{"formula": "Cr2S3", "sg": "P-3", "xc": "r²SCAN", "other spins edge below the valence band top [eV]": 0.05, "other spins edge above the conduction band bottom [eV]": 0.50}
{"formula": "C5H5ClCuN3O2", "sg": "P21/c", "xc": "r2SCAN+rVV10", "nearest neighbours (Cu–Cl) [Å]": 2.28}
{"formula": "Sr3Cu", "sg": "Cmcm, orthorhombic", "xc": "r2SCAN+rVV10", "mean Bader basin volume (Sr) [Å³]": 36.0, "mean Bader basin volume (Cu) [Å³]": 54.4}
{"formula": "MgHfPt", "sg": "Pnma, orthorhombic", "xc": "r²SCAN", "interband ε2 (3 eV)": 12, "interband ε2 (5 eV)": 7.8}
{"formula": "Sn(CH3)2(SCN)2", "sg": "Pmmn, orthorhombic", "xc": "r2SCAN+rVV10", "mean Bader basin volume (Sn) [Å³]": 15.3, "mean Bader basin volume (C) [Å³]": 11.9, "mean Bader basin volume (N) [Å³]": 19.6, "mean Bader basin volume (H) [Å³]": 6.5, "mean Bader basin volume (S) [Å³]": 30.2}
{"formula": "FeSn2F6", "sg": "P-1, triclinic", "xc": "r2SCAN+U+rVV10", "elastic constant (C11) [GPa]": 31.2, "elastic constant (C12) [GPa]": 11.4, "elastic constant (C13) [GPa]": 14.0, "elastic constant (C22) [GPa]": 84.3, "elastic constant (C23) [GPa]": 36.7, "elastic constant (C33) [GPa]": 76.2}
{"formula": "DyTmAg2Se4", "sg": "Cmm2, orthorhombic", "xc": "r²SCAN", "distance to the next valence band [eV]": 0.40}
{"formula": "Hf3Co4P4", "sg": "Immm, orthorhombic", "xc": "r²SCAN", "mean Bader charge (Hf) [e]": 1.71, "mean Bader charge (Co) [e]": -0.13, "mean Bader charge (P) [e]": -1.16}
{"formula": "Hf3As", "sg": "C2/c, monoclinic", "xc": "r²SCAN", "mean Bader charge (Hf) [e]": 0.65, "mean Bader charge (As) [e]": -1.95}
{"formula": "CaN2F2", "sg": "C2/m", "xc": "r2SCAN+rVV10", "quadrupole coupling size (N) [MHz]": 5.68, "highest NQR line (N) [MHz]": 4.28, "field gradient Vzz (F) [×10²¹ V/m²]": -1.42, "field gradient's asymmetry (F)": 0.05}
{"formula": "Mg5AgAu3", "sg": "P63/mcm, hexagonal", "xc": "r²SCAN", "absorption of a small sphere in water (400 to 700 nm) [μm²/μm³]": 15, "absorption of a small sphere in water (700 to 1350 nm) [μm²/μm³]": 1.7}
{"formula": "Cu2NiGeSe4", "sg": "C2, monoclinic", "xc": "r²SCAN", "formation energy [eV per atom]": -0.29}